Simulation summary

Formula & Space group & Case & Functional & Remark & Result & lab value \\
\hline
Mo2CH & R-3m, no. 166 & spin-orbit: if heavy & linear response in r2SCAN & - & electron-phonon mass enhancement parameter λ 0.81 & - \\
platinum digermanide (PtGe2) & Pnnm, no. 58 & (001) surface & DFT-r2SCAN & - & surface energy σ 1.08 J/m^2 & - \\
SnRb2Te4 & P21/c, no. 14 & - & r2SCAN+rVV10 & - & average volume per atom 42.6 Å³/atom & - \\
Dy2Se3 & Pnma & - & DFT-r2SCAN & - & E_f -2.17 eV per atom & Dy2Se3 (phase not stated): formation enthalpy -964 kJ/mol (direct synthesis calorimetry) \\
Zn8Si18O41(BO3)2 & C2 & (510) surface & DFT-r2SCAN & may be polar & surface energy σ 1.60 J/m^2 & - \\
AgLiGe2Cl6 & Pa-3, no. 205 & - & DFT-r2SCAN & - & calculated density 3.12 g cm⁻³; cohesive energy of the solid 3.08 eV per atom & - \\
WHo6N6F6 & R-3, no. 148 & - & DFT-r2SCAN & - & calculated density 8.32 g cm⁻³; decomposition energy ΔEd (compound minus competing phases) 152 meV per atom & - \\
ScZnCu3Te4 & P-43m, no. 215 & - & DFT-r2SCAN & - & E_f -0.46 eV per atom & - \\
BaPd2Al2 & I4/mmm & - & r2SCAN, from the optical spectrum & - & intraband plasma energy ħω_p 5.35 eV & - \\
Ni8Ge3O16As & Pm, no. 6 & - & DFT-r2SCAN & - & bulk elastic modulus 196 GPa & - \\
Al2GaZn & R3m, no. 160 & - & r2SCAN+rVV10 & - & unscreened plasma frequency along a 9.06 eV; plasma frequency along the b axis 9.06 eV; ωp,c 8.89 eV; maximum directional plasma frequency ωp,max 9.06 eV & - \\
BiS2 & C2/m & - & r2SCAN+rVV10 & - & E_f -0.33 eV per atom & - \\
AlAsO4 & Cmmm & temperature: 300 & Boltzmann equation in the hybrid HSE06 & - & orientationally averaged κph at T = 300 K from the BTE with HSE06 force constants 50.24 W m⁻¹ K⁻¹; lowest principal lattice thermal conductivity κ_lat at T = 300 K with the HSE06 hybrid functional 26.2 W m⁻¹ K⁻¹; HSE06 Boltzmann-transport lattice thermal conductivity anisotropy (highest/lowest direction) at 300 K 2.68; mean relative phonon linewidth at 300 K (BTE, HSE06) 0.85 %; HSE06 BTE fraction of phonon thermal conductivity arising from intermode tunneling at 300 K 0.65 % & - \\
BiBaO2Br & Pnma, no. 62 & - & r2SCAN+rVV10 & - & shear modulus μ 25 GPa; elastic modulus 62 GPa & - \\
thallium indium selenide (TlInSe2) & R-3m, no. 166 & - & AMSET without the carriers' screening of phonons (r2SCAN's bands fitted to HSE06's, with spin-orbit coupling) & - & n-type carrier mobility at 300 K computed with AMSET 122 cm²/(V s); AMSET power factor at 300 K and optimal electron doping 8.9 μW/(cm K²); AMSET thermopower at n = 10¹⁹ cm⁻³ and T = 300 K -202 uV/K; peak n-type ZT at 300 K with an assumed lattice thermal conductivity 0.20; AMSET-calculated n-type mobility at 300 K along the axis with the second-highest mobility 99 cm²/(V s); 1/τ_POP (electrons, pure crystal, 300 K) 72.0 per ps & TlInSe2 (I4/mcm): electron mobility 225 cm²/(V s) \\
LiNbO3-type nickel titanium oxide & - & - & DFT-r2SCAN & - & calculated density 5.14 g cm⁻³; decomposition energy ΔEd (compound minus competing phases) -4 meV per atom; cohesive energy of the solid 6.04 eV per atom & NiTiO3 (hexagonal, R-3): density 5 g/cm³ (298 K) \\
Au2GaSb & P-6m2 & - & DFT-r2SCAN & - & shear modulus μ 11 GPa; elastic modulus 32 GPa & - \\
GaNi2Sc7 & Cmc21, no. 36 & - & DFT-r2SCAN & - & Fermi speed 1.14 10⁵ m/s & - \\
Nb4As3N & P63/mmc, no. 194 & spin-orbit: if heavy & linear response in r2SCAN & - & electron-phonon mass enhancement parameter λ 0.47 & - \\
TaMg2LaN4 & I-42m, no. 121 & - & DD-RSH-CAM with spin-orbit coupling & - & offset of the lowest direct gap above the band gap calculated with DD-RSH-CAM 0.40 eV & - \\
molybdenum tetrafluoride oxide (MoOF4) & I4, no. 79 & (110) surface & DFT-r2SCAN & - & VBM depth below vacuum 10.54 eV & - \\
MgSi10N14 & P21/m, no. 11 & - & DFT-r2SCAN & - & calculated density 3.00 g cm⁻³; decomposition energy ΔEd (compound minus competing phases) 78 meV per atom; cohesive energy of the solid 5.84 eV per atom & - \\
CuLa2SbSe5 & Pnma, no. 62 & - & r2SCAN+rVV10 & without LO-TO splitting & highest optical phonon frequency at Γ 240 cm⁻¹ & - \\
Ti3MnPb4O12 & I4mm, no. 107 & - & DFT-r2SCAN & - & average volume per atom 12.5 Å³/atom & - \\